Simulation summary

r²SCAN gives hexagonal Ca2Zn2SiGe (P-6m2) a lowest optical phonon frequency at Γ (imaginary shown as negative) of 84.44 cm⁻¹.
r²SCAN gives Ni4GaAlSn2 (Pmmm) a volume of 13.7 Å^3/atom.
MACE-MPA-0 (machine-learned potential) predicts that CaCdO2 (Pnma) has a formation energy from the elements of -2.06 eV/atom.
WC predicts that TaPt2 (Immm) has a lowest optical phonon frequency at Γ (imaginary shown as negative) of 111.1 cm⁻¹.